Q: What does r2SCAN give for ordered Mg0.4Zn0.6S (I-4m2) (with the lattice vectors of Mg2Cd3S5)?
A: The effective mass of electrons is 0.21 m_0.

Q: What does PBEsol give for CuNiPdY3Si3 (P-6) (biaxial ε_∥ = +1.2%, (0001) plane)?
A: The DOS within ~0.2 eV of E_F is 0.322 states/eV per atom, the E(ε) − E(0) is 2.252 meV atom⁻¹ and the mean in-plane stress σ_∥ (positive = tensile) is 1.808 GPa.

Q: What does OFR2 give for ZrU2 (P6/mmm)?
A: The calculated E_gap is 0.00 eV.

Task: estimate the HSE06 result for Fe3B (Pnma) (+2% biaxial strain in the (010) plane, other dimensions held).
Answer: DOS within ~0.4 eV of E_F 0.282 states/eV per atom, spin polarisation of the electronic states near the Fermi level -26.93 % and highest spin magnetic moment among all atomic sites 2.975 μB

Q: What does BLYP give for ordered Mg0.4Zn0.6O (Imm2) (biaxial ε_∥ = -4.5%, (001) plane) (remark: doubtful)?
A: The harmonic average of the effective mass of holes over crystal directions is 0.875 m_0.

Task: estimate the LDA result for ordered Zr2Te2.5S0.5 (C2/m) (biaxial ε_∥ = -3%, (010) plane) (remark: doubtful).
Answer: DOS within ~0.2 eV of E_F 0.383 states/eV per atom

Q: What does r2SCAN give for Cs3RbOCl2 (Immm)?
A: The effective mass of electrons is 0.46 m_0.

Q: What does PBEsol give for AlCo2Si2 (P-3m1) ([1-100], [11-20] shear strain component = +3.38%)?
A: The DOS within ~0.2 eV of E_F is 0.295 states/eV per atom, the E(ε) − E(0) is 4.996 meV atom⁻¹ and the shearing stress is 3.920 GPa.

Q: What does HSE06 give for CdTeMoO6 (P-421m) (+2% [110] uniaxial strain)?
A: The calculated lowest direct bandgap is 4.397 eV.
Experimentally, unstrained CdTeMoO6 (tetragonal, P-421m) has a band gap of 3.59 eV.

Task: estimate the LAK result for CaZn3O4 (Cm).
Answer: effective mass of electrons 0.26 m_0

Task: estimate the PBEsol result for CsK2AsO4 (I-42m).
Answer: incompressibility 34 GPa

Task: estimate the SevenNet-l3i5 (machine-learned potential) result for WLi2NaF6 (R-3).
Answer: volume per atom 13.0 Å³ per atom